First-principles data

Calculations on In$_{2}$TeSe (P1, No. 1) with B1WC (remark: doubtful: it includes the strain energy of another functional's geometry) yield an energy of mixing from InSe and InTe in the C2/m structure of 6.048 meV/atom.

Calculations on Li2SnGeSe2S2 (Fmm2) with r2SCAN+SOC yield a hole mass (harmonic mean over directions) of 0.541 m_e.

Calculations on Rb$_{2}$AuCuSe$_{2}$ (C2/m, No. 12) with r2SCAN+D3(BJ)-ATM yield a mean electron mass of 0.43 m_e.

Calculations on Cs$_{6}$OTe$_{2}$ (Fm$\bar{3}$m, No. 225) with N12 yield a lowest optical phonon at the zone centre (negative if imaginary) of 19.17 cm⁻¹, a mean electronic relative permittivity of 4.546, a long-wavelength refractive index (mean over directions) of 2.132 and a birefringence (extraordinary less ordinary index) of 0.000.